Computed values

At the AM05 level, the (100) surface of NiPtGeSi [P21] (14.6 Å film) (remark: doubtful: it includes the strain energy of another functional's geometry) shows an E_surf of 0.95 J/m2.
According to DFT (PBEsol), the (010) surface of NiPt3Si4 [P21/m] (3.5 Å film) has an E_surf of 1.46 J/m2.
According to PET-MAD-S 1.6 (machine-learned potential), the (010) surface of AlGa2Sb3 [Imm2] (19.5 Å film) has an E_surf of 0.55 J/m2.
According to DFT (PBE), the (100) surface of CuBiOTe [P4/nmm] (4.0 Å film) has an E_surf of 0.26 J/m2.
According to DFT (PBEsol), the (100) surface of rutile CrO2 [P42/mnm] (11.0 Å film) has an E_surf of 1.19 J/m2.
At the PBE+D3(BJ) level, the (110) surface of Na2S [Fm-3m] (11.3 Å film) (remark: doubtful: it includes the strain energy of another functional's geometry) shows an E_surf of 0.61 J/m2.
At the DFT (PBEsol) level, the (001) surface of Ni3LiNa2O6 [P-1] (18.6 Å film) shows an E_surf of 0.54 J/m2.
According to DFT (PBE), the (100) surface of Al2Ga3P2As3 [Imm2] (8.0 Å film) has an E_surf of 0.68 J/m2.